{"compound": "K2La2IrO7", "space_group": "R-3c", "method": "r2SCAN", "splitting between the top valence band and the next same-spin band [eV]": 0.00}
{"compound": "dibarium silicide", "space_group": "Pnma", "method": "r2SCAN", "Si-site Vzz [×10²¹ V/m²]": 0.34, "asymmetry parameter of the electric field gradient at Si": 0.29}
{"compound": "Ba9Ca3La4Fe8O30", "space_group": "P1", "method": "r²SCAN+U", "ΔHf [eV per atom]": -2.77}
{"compound": "TiNi4Rh", "space_group": "P6/mmm", "method": "r2SCAN", "average Bader volume per Ti atom [Å3]": 9.0, "average Bader volume per Ni atom [Å3]": 11.6, "average Bader volume per Rh atom [Å3]": 15.3}
{"compound": "OsZrSr2O6", "space_group": "C2/m", "method": "r2SCAN", "NN Os–O separation [angstrom]": 1.99, "NN Zr–O separation [angstrom]": 2.08, "NN Sr–O separation [angstrom]": 2.57}
{"compound": "BiIn7Rb2", "space_group": "P-4m2", "method": "r2SCAN", "R(450 nm) [%]": 53, "R(550 nm) [%]": 55, "R(633 nm) [%]": 59, "R(650 nm) [%]": 59}
{"compound": "TmDyNa2S4", "space_group": "P2/m", "method": "r²SCAN shifted to the HSE06 gap", "RI (λ = 589 nm, ⊥ ab plane)": 2.22, "refractive index at 589 nm for light polarized along b": 2.36, "na(589 nm)": 2.36}
{"compound": "Au4Cu2Ca", "space_group": "I4/mmm", "method": "r2SCAN", "ΔHf [eV per atom]": -0.35}
{"compound": "WTa2Ge6", "space_group": "C222", "method": "r2SCAN", "second-order elastic constant C11 [GPa]": 309, "second-order elastic constant C12 [GPa]": 80.1, "second-order elastic constant C13 [GPa]": 88.0, "second-order elastic constant C22 [GPa]": 296, "second-order elastic constant C23 [GPa]": 97.2, "second-order elastic constant C33 [GPa]": 425}
{"compound": "C15H12Cl2N2O3", "space_group": "Cc", "method": "r²SCAN+rVV10", "mean Bader effective charge QB of C [e]": 0.26, "mean Bader effective charge QB of H [e]": 0.16, "mean Bader effective charge QB of O [e]": -1.21, "mean Bader effective charge QB of N [e]": -0.84, "mean Bader effective charge QB of Cl [e]": -0.24}
{"compound": "Ba2RhPt3Ge4", "space_group": "P-4m2", "method": "r2SCAN", "worst-axis ρ0λ [×10⁻¹⁶ Ω m²]": 60.2}
{"compound": "PdAgAl2", "space_group": "P4/mmm", "method": "r2SCAN", "volume [Å³/atom]": 15.0}
{"compound": "La4InN", "space_group": "Cmcm", "method": "r2SCAN", "interband imaginary permittivity ε″ at 3 eV": 8.7, "interband imaginary permittivity ε″ at 5 eV": 6.7}
{"compound": "NiBa2Sb2", "space_group": "C2/m", "method": "r²SCAN+rVV10", "free-carrier plasma energy without interband screening [eV]": 1.92, "minimum unscreened plasma energy over polarizations [eV]": 0.76, "lowest-energy plasmon [eV]": 10.79, "total solar absorptance of an opaque surface [%]": 61, "luminous transmittance of a 10 nm thick film [%]": 45, "hyperbolic window width [eV]": 0.38}
{"compound": "Li16Nb2ON8", "space_group": "R-3", "method": "r2SCAN", "bulk modulus B0 [GPa]": 87}
{"compound": "Tb2GeBr2", "space_group": "P-3m1", "method": "r²SCAN+rVV10", "NN Tb–Ge separation [angstrom]": 2.87, "NN Tb–Br separation [angstrom]": 2.95}